| crystal | system | functional | remark | result |
|---|---|---|---|---|
| amorphous multicomponent oxide with In, Ga and Zn cations in a mole ratio of 4:2:3 | O atom (neighbours Ga at 1.83 Å (which has 4 O), In at 2.19 Å (6 O), In at 2.24 Å (6 O), Zn at 2.33 Å (5 O)), pristine structure from quench run 3 | r2SCAN meta-GGA | not checked against measurements; a learned potential made the glass | ΔE_B(O 1s, initial state) with respect to the pristine-film O average 0.19 eV |
| amorphous In-Ga oxide (In:Ga = 1:1) | O atom (bonded to 2 In and 1 Ga; 2.91 Å from the defect) at an O vacancy (charge +2; the missing O was bonded to 3 In and 1 Ga; nearest metals Ga at 2.0 Å, In at 2.3 Å, In at 2.5 Å, In at 2.7 Å and In at 3.3 Å) | r2SCAN meta-GGA | not checked against measurements; a learned potential made the glass; without the cell's charged background, about 0.2 eV higher per unit of positive charge; with the core hole its sign may differ | ΔE_B(O 1s, initial state) with respect to the pristine-film O average -0.03 eV; O 1s BE shift (initial state only, same atom, defective minus pristine) 0.13 eV |
| amorphous oxide of In and Zn in the atomic ratio 1:1 | O atom (bonded to 2 In and 1 Zn; to 2 In and 2 Zn without the defect; 3.07 Å from the defect) at an O vacancy (charge 0; the missing O was bonded to 1 In and 3 Zn; nearest metals Zn at 1.4 Å, Zn at 1.8 Å, Zn at 1.9 Å, In at 2.3 Å and Zn at 3.0 Å) | r2SCAN meta-GGA | not checked against measurements; a learned potential made the glass; with the core hole its sign may differ | ΔE_B(O 1s, initial state) with respect to the pristine-film O average 0.04 eV; O 1s BE shift (initial state only, same atom, defective minus pristine) -0.06 eV |
| amorphous multicomponent oxide with In, Ga and Zn cations in a mole ratio of 1:3:2 | O atom (bonded to 1 In, 1 Ga and 1 Zn; 2.84 Å from the defect) at interstitial H (charge +1; as a hydroxyl; nearest metals Zn at 2.4 Å, Zn at 2.5 Å, In at 2.6 Å, Zn at 2.7 Å and Zn at 3.0 Å) | r2SCAN meta-GGA | not checked against measurements; a learned potential made the glass; without the cell's charged background, about 0.2 eV higher per unit of positive charge; with the core hole its sign may differ | ΔE_B(O 1s, initial state) with respect to the pristine-film O average -0.24 eV; O 1s BE shift (initial state only, same atom, defective minus pristine) 0.13 eV |
| amorphous form of InGaZnO4 | O atom (bonded to 1 In and 3 Zn; 3.05 Å from the defect) at interstitial H (charge -1; as H on metal; nearest metals Zn at 1.7 Å, Zn at 1.7 Å, Ga at 2.2 Å, In at 2.8 Å and In at 3.0 Å) | r2SCAN meta-GGA | not checked against measurements; a learned potential made the glass; usually not the lowest form at this charge; without the cell's charged background, about 0.2 eV higher per unit of positive charge; with the core hole its sign may differ | ΔE_B(O 1s, initial state) with respect to the pristine-film O average 0.11 eV; O 1s BE shift (initial state only, same atom, defective minus pristine) 0.01 eV |
| amorphous In-Ga-Zn oxide (In:Ga:Zn = 2:3:1) | O atom (bonded to 1 In and 2 Ga; 2.07 Å from the defect) at interstitial H (charge +1; as a hydroxyl; nearest metals Ga at 2.4 Å, In at 2.4 Å, Zn at 2.5 Å, Ga at 2.6 Å and Ga at 2.9 Å) | r2SCAN meta-GGA | not checked against measurements; a learned potential made the glass; without the cell's charged background, about 0.2 eV higher per unit of positive charge; with the core hole its sign may differ | ΔE_B(O 1s, initial state) with respect to the pristine-film O average 0.23 eV; O 1s BE shift (initial state only, same atom, defective minus pristine) 0.13 eV |
| amorphous multicomponent oxide with In, Ga and Zn cations in a mole ratio of 1:2:1 | O atom (bonded to 2 Ga and 1 Zn; 3.06 Å from the defect) at an O vacancy (charge 0; the missing O was bonded to 1 In, 1 Ga and 1 Zn; nearest metals Ga at 1.6 Å, Zn at 1.8 Å, In at 2.0 Å, Zn at 3.4 Å and Ga at 3.5 Å) | r2SCAN meta-GGA | not checked against measurements; a learned potential made the glass; with the core hole its sign may differ | ΔE_B(O 1s, initial state) with respect to the pristine-film O average 0.05 eV; O 1s BE shift (initial state only, same atom, defective minus pristine) -0.03 eV |
| amorphous form of In2O3 | O atom (bonded to 3 In; 3.87 Å from the defect) at interstitial H (charge +1; as a hydroxyl; nearest metals In at 2.9 Å, In at 2.9 Å, In at 2.9 Å, In at 3.1 Å and In at 3.1 Å) | r2SCAN meta-GGA | not checked against measurements; a learned potential made the glass; without the cell's charged background, about 0.2 eV higher per unit of positive charge; with the core hole its sign may differ | ΔE_B(O 1s, initial state) with respect to the pristine-film O average -0.38 eV; O 1s BE shift (initial state only, same atom, defective minus pristine) 0.08 eV |
| amorphous multicomponent oxide with In, Ga and Zn cations in a mole ratio of 3:1:1 | O atom (bonded to 2 In, 1 Ga and 1 Zn; 3.29 Å from the defect) at an O vacancy (charge 0; the missing O was bonded to 2 In and 1 Zn; nearest metals In at 1.7 Å, Zn at 1.8 Å, In at 1.9 Å, In at 3.3 Å and Zn at 3.3 Å) | r2SCAN meta-GGA | not checked against measurements; a learned potential made the glass; it may ionize in a larger cell; includes a lasting rearrangement of the glass; with the core hole its sign may differ | ΔE_B(O 1s, initial state) with respect to the pristine-film O average -0.41 eV; O 1s BE shift (initial state only, same atom, defective minus pristine) -0.29 eV |
| amorphous multicomponent oxide with In, Ga and Zn cations in a mole ratio of 5:1:3 | O atom (bonded to 2 In and 2 Zn; 2.83 Å from the defect) at an O vacancy holding two H (charge +2; as one H on metal and a hydroxyl; the missing O was bonded to 3 In and 1 Ga; nearest metals Ga at 1.8 Å, In at 2.3 Å, In at 2.3 Å, In at 2.3 Å and In at 3.5 Å) | r2SCAN meta-GGA | not checked against measurements; a learned potential made the glass; without the cell's charged background, about 0.2 eV higher per unit of positive charge; with the core hole its sign may differ | ΔE_B(O 1s, initial state) with respect to the pristine-film O average 0.15 eV; O 1s BE shift (initial state only, same atom, defective minus pristine) 0.15 eV |
| amorphous multicomponent oxide with In, Ga and Zn cations in a mole ratio of 3:1:2 | O atom (bonded to 1 In, 1 Ga and 2 Zn; 2.50 Å from the defect) at an O vacancy holding two H (charge 0; as two H on metals; the missing O was bonded to 1 In, 1 Ga and 2 Zn; nearest metals Zn at 1.9 Å, Ga at 1.9 Å, Zn at 2.2 Å, In at 2.8 Å and Ga at 3.4 Å) | r2SCAN meta-GGA | not checked against measurements; a learned potential made the glass; with the core hole its sign may differ | ΔE_B(O 1s, initial state) with respect to the pristine-film O average 0.23 eV; O 1s BE shift (initial state only, same atom, defective minus pristine) -0.14 eV |
| amorphous Ga-Zn oxide (Ga:Zn = 5:1) | O atom (bonded to 3 Ga; 3.70 Å from the defect) at interstitial H (charge +1; as a hydroxyl; nearest metals Ga at 2.5 Å, Ga at 2.5 Å, Zn at 2.5 Å, Zn at 2.5 Å and Ga at 2.6 Å) | r2SCAN meta-GGA | not checked against measurements; a learned potential made the glass; includes a lasting rearrangement of the glass; without the cell's charged background, about 0.2 eV higher per unit of positive charge; with the core hole its sign may differ | ΔE_B(O 1s, initial state) with respect to the pristine-film O average 0.16 eV; O 1s BE shift (initial state only, same atom, defective minus pristine) 0.04 eV |